Simulation summary

We ran DFT-PBEsol on interstitial Cu in V12Al3C8 in P63/mcm and found that its single-atom copper binding energy in the host is -2.27 eV, its ΔV on adding one Cu atom is 10.2 Å³ and its ΔM_tot of the cell on adding one Cu atom is 0.00 μB. We ran DFT-r2SCAN on interstitial Cu in scheelite-type YVO4 in I41/a and found that its single-atom copper binding energy in the host is -2.98 eV, its ΔV on adding one Cu atom is 10.0 Å³ and its ΔM_tot of the cell on adding one Cu atom is 1 μB. When a Cu interstitial defect (Cu(i)) in tetragonal Hf8N5 in P-4m2, no. 115 is calculated with DFT-r2SCAN, the single-atom copper binding energy in the host is -2.09 eV, the ΔV on adding one Cu atom is 12.3 Å³ and the ΔM_tot of the cell on adding one Cu atom is 0.00 μB. We ran DFT-r2SCAN on interstitial Cu in Ti3Ni7 in C2/m (remark: with the framework broken) and found that its single-atom copper binding energy in the host is -2.99 eV. When a Cu interstitial defect (Cu(i)) in epsilon-Ni3N is calculated with DFT-r2SCAN, the single-atom copper binding energy in the host is -3.06 eV, the ΔV on adding one Cu atom is 17.7 Å³ and the ΔM_tot of the cell on adding one Cu atom is 0.00 μB. When a Cu interstitial defect (Cu(i)) in hexagonal Hf5Al3N in P63/mcm, no. 193 is calculated with DFT-r2SCAN, the single-atom copper binding energy in the host is -1.31 eV, the ΔV on adding one Cu atom is 11.8 Å³ and the ΔM_tot of the cell on adding one Cu atom is 0.00 μB. When a Cu interstitial defect (Cu(i)) in monoclinic MgZn2Te3 in Cc, no. 9 is calculated with r2SCAN+rVV10 (remark: may include the filling of a band), the single-atom copper binding energy in the host is -2.49 eV. We ran DFT-r2SCAN on a Cu interstitial defect (Cu(i)) in orthorhombic Gd2WO6 in P212121, no. 19 and found that its single-atom copper binding energy in the host is -2.65 eV, its ΔV on adding one Cu atom is 6.4 Å³ and its ΔM_tot of the cell on adding one Cu atom is 1 μB.